DFT results

gaseous GaH3, name: gallium trihydride; PBE0-D3(BJ)//ωB97X-D3(BJ); IP_vert: 11.09 eV